Calculated properties

CrAlF6 (R-3), Cd substituting for Al, 1 in 4 / r²SCAN / lattice constant a: 4.911 Å / lattice constant c: 13.27 Å / mean distance from the doped site to its 6 nearest neighbours: 2.146 Å / change in volume per atom: 3.057 %
Sr2H3B5O11 (No. 5) / HSE06 / lattice constant a: 10.25 Å / lattice constant b: 8.012 Å / lattice constant c: 6.396 Å
hexagonal VB2, tantalum incorporated on the vanadium sublattice, 1 in 8 / r²SCAN / lattice constant a: 3.001 Å / lattice constant c: 3.060 Å / mean distance from the doped site to its 12 nearest neighbours: 2.343 Å / change in volume per atom: 2.633 %
Ca2Ga2O5 (No. 46), carbon incorporated on the oxygen sublattice (4-fold site), 1 in 20 / HSE06 / lattice constant a: 14.61 Å / lattice constant b: 5.580 Å / lattice constant c: 5.416 Å / mean distance from the doped site to its 2 nearest neighbours: 1.967 Å / change in volume per atom: 1.312 %
Hg6SSe2Te3 (No. 1) / PBEsol / lattice constant a: 4.451 Å / lattice constant b: 8.900 Å / lattice constant c: 9.876 Å
Zn2SSe (Cm) / r²SCAN / lattice constant a: 6.765 Å / lattice constant b: 3.905 Å / lattice constant c: 19.32 Å
tetragonal perovskite SrRuO3 (No. 140), zirconium incorporated on the strontium sublattice, 1 in 8 / r²SCAN / lattice constant a: 5.485 Å / lattice constant c: 7.967 Å / mean distance from the doped site to its 12 nearest neighbours: 2.582 Å / change in volume per atom: -1.210 %
Mn3Al10 (P63/mmc), Ag substituting for Mn, 1 in 6 / PBEsol / lattice constant a: 7.541 Å / lattice constant c: 7.757 Å / mean distance from the doped site to its 12 nearest neighbours: 2.694 Å / change in volume per atom: 2.841 %
Sn2Ge3 (No. 5), antimony incorporated on the tin sublattice (next to 2 Ge and 2 Sn), 1 in 12 / r²SCAN / lattice constant a: 13.51 Å / lattice constant b: 6.062 Å / lattice constant c: 9.544 Å / mean distance from the doped site to its 4 nearest neighbours: 2.788 Å / change in volume per atom: 1.095 %
ReSi5N8 (No. 1), close pair / HSE06 / lattice constant a: 5.739 Å / lattice constant b: 7.874 Å / lattice constant c: 7.844 Å / shortest distance between the two Re atoms: 2.453 Å
Ti3InS6 (No. 148), scandium incorporated on the indium sublattice, 1 in 4 / r²SCAN / lattice constant a: 5.940 Å / lattice constant c: 19.84 Å / mean distance from the doped site to its 6 nearest neighbours: 2.627 Å / change in volume per atom: -13.08 %
Ti3SiO (No. 63), nitrogen incorporated on the oxygen sublattice, 1 in 6 / r²SCAN / lattice constant a: 3.152 Å / lattice constant b: 10.33 Å / lattice constant c: 7.962 Å / mean distance from the doped site to its 6 nearest neighbours: 2.095 Å / change in volume per atom: 0.059 %
Mg3CoF8 (No. 12) / r²SCAN / lattice constant a: 9.236 Å / lattice constant b: 6.139 Å / lattice constant c: 4.631 Å / density: 3.590 g/cm³ / mean distance to the nearest neighbour: 1.978 Å / β of the conventional cell: 90.03 °
α-cristobalite GeO2 (P41212), Be substituting for Ge, 1 in 8 / r²SCAN / lattice constant a: 5.065 Å / lattice constant c: 6.818 Å / mean distance from the doped site to its 4 nearest neighbours: 1.590 Å / change in volume per atom: -1.184 %
Sn3Ge6Si (No. 8), lead incorporated on the tin sublattice (site 1 of 3), 1 in 9 / r²SCAN / lattice constant a: 13.88 Å / lattice constant b: 4.199 Å / lattice constant c: 10.29 Å / mean distance from the doped site to its 4 nearest neighbours: 2.674 Å / change in volume per atom: 0.640 %
SnGe3S2Te2 (No. 8) / PBEsol / lattice constant a: 6.997 Å / lattice constant b: 4.031 Å / lattice constant c: 13.63 Å / density: 5.757 g/cm³ / mean distance to the nearest neighbour: 2.734 Å / mean distance from Te to its 3 nearest neighbours: 2.817 Å
Pt2NiCuAl6 (No. 156), zinc incorporated on the aluminum sublattice (next to 3 Cu and 3 Pt), 1 in 24 / r²SCAN / lattice constant a: 4.153 Å / lattice constant c: 10.09 Å / mean distance from the doped site to its 6 nearest neighbours: 2.536 Å / change in volume per atom: -0.169 %
SrBi2S6 (No. 162) / HSE06 / lattice constant a: 6.644 Å / lattice constant c: 6.579 Å / density: 4.609 g/cm³ / mean distance to the nearest neighbour: 2.646 Å / mean distance from Bi to its 6 nearest neighbours: 2.596 Å
Ag4SSe (No. 99) / r²SCAN / lattice constant a: 5.833 Å / lattice constant c: 4.153 Å
NbSn (No. 63) / r²SCAN / lattice constant a: 3.636 Å / lattice constant b: 10.20 Å / lattice constant c: 13.32 Å / density: 8.533 g/cm³ / mean distance to the nearest neighbour: 2.846 Å / shortest distance between two atoms: 2.814 Å
TiAgZn6 (P4/mmm) / r²SCAN / lattice constant a: 4.075 Å / lattice constant c: 7.084 Å
Nb2MoCu (No. 123) / r²SCAN / lattice constant a: 3.259 Å / lattice constant c: 5.979 Å
SrCd2PbTe4 (No. 10) / r²SCAN / lattice constant a: 7.783 Å / lattice constant b: 4.509 Å / lattice constant c: 7.776 Å / density: 6.644 g/cm³ / mean distance to the nearest neighbour: 3.114 Å / mean distance from Cd to its 6 nearest neighbours: 3.080 Å
C54 TiSi2, cadmium incorporated on the titanium sublattice, 1 in 12 / r²SCAN / lattice constant a: 4.779 Å / lattice constant b: 8.311 Å / lattice constant c: 8.598 Å / mean distance from the doped site to its 10 nearest neighbours: 2.831 Å / change in volume per atom: 1.963 %
TiGeN2O (No. 9), aluminum incorporated on the germanium sublattice, 1 in 6 / r²SCAN / lattice constant a: 9.796 Å / lattice constant b: 5.986 Å / lattice constant c: 5.267 Å / mean distance from the doped site to its 4 nearest neighbours: 1.838 Å / change in volume per atom: 0.423 %
Pd3Se8 (No. 148), nickel incorporated on the palladium sublattice, 1 in 9 / r²SCAN / lattice constant a: 8.852 Å / lattice constant c: 10.38 Å / mean distance from the doped site to its 6 nearest neighbours: 2.478 Å / change in volume per atom: -1.422 %
MnPtNi2N (P4/mmm), Cr substituting for Mn, 1 in 8 / r²SCAN / lattice constant a: 3.805 Å / lattice constant c: 7.761 Å / mean distance from the doped site to its 2 nearest neighbours: 1.968 Å / change in volume per atom: -0.065 %
Si6CGe5 (C2), B substituting for Si (site 2 of 3), 1 in 24 / r²SCAN / lattice constant a: 11.84 Å / lattice constant b: 5.317 Å / lattice constant c: 7.492 Å / mean distance from the doped site to its nearest neighbour: 1.733 Å / change in volume per atom: -1.656 %
θ-TaN (No. 187), palladium incorporated on the tantalum sublattice, 25% Pd / r²SCAN / lattice constant a: 2.967 Å / lattice constant c: 2.853 Å / mean distance from the doped site to its 6 nearest neighbours: 2.332 Å / change in volume per atom: 1.441 %
Ir3Rh5 (No. 123) / r²SCAN / lattice constant a: 2.696 Å / lattice constant c: 15.30 Å / density: 16.29 g/cm³ / mean distance to the nearest neighbour: 2.683 Å / shortest distance between two atoms: 2.679 Å
ZrNb3C2N2 (No. 123), hafnium incorporated on the zirconium sublattice, 1 in 4 / r²SCAN / lattice constant a: 3.167 Å / lattice constant c: 9.026 Å / mean distance from the doped site to its 6 nearest neighbours: 2.230 Å / change in volume per atom: -0.293 %
FeCoPd4 (No. 123) / r²SCAN / lattice constant a: 2.728 Å / lattice constant c: 11.28 Å / density: 10.69 g/cm³ / mean distance to the nearest neighbour: 2.627 Å / shortest distance between two atoms: 2.619 Å